DFT results

Task: estimate the rev-vdW-DF2 result for TiReS2Te2 (P-6m2) (at 1 GPa).
Answer: average volume per atom 21.5 Å³/atom